Computed values

| compound | space group | functional | volume [Å³/atom] |
|---|---|---|---|
| β-lithium aluminide | - | r2SCAN meta-GGA | 15.9 |
| Ba8Sb10O27 | R-3 | r2SCAN meta-GGA | 15.4 |
| Ce2AlVO6 | P21/c | r2SCAN+U | 11.4 |
| Li$_5$NbO$_5$ (lithium niobium oxide) | P$\bar{1}$ | HSE06 hybrid DFT | 9.8 |